Computed values

formula & space group & method & remark & top optical phonon [cm⁻¹] \\
\hline
BaIn4Sb2 & C2/m & PET-MAD-S 1.6 (machine-learned potential) & without LO-TO splitting & 165 \\
La2InGa & Fm-3m & PET-OMat-S (machine-learned potential) & without LO-TO splitting & 116 \\
Pt3AuZn2 & P4/mmm & PBEsol & without LO-TO splitting & 222 \\
Nb2RuAl3 & P63/mmc & MACE-MPA-0 (machine-learned potential) & without LO-TO splitting & 424 \\